First-principles data

Task: estimate the r²SCAN on HSE06 geometries result for Zr_Ga in cubic gallium arsenide (charge 0, spin 1/2, about D2 symmetry, nucleus: As with 4 Ga at 2.44 to 2.46 Å, 6.2 Å from the atom with the most spin, mean of 4 alike) (remark: another electronic state than HSE06's; the isotropic part lacks core polarization; in a test radical the isotropic part was over 25% off the all-electron value).
Answer: ⁷⁵As isotropic hyperfine coupling constant a_iso -1.39 MHz and ⁷⁵As anisotropic HFCC (A∥ − A_iso)/2 -0.34 MHz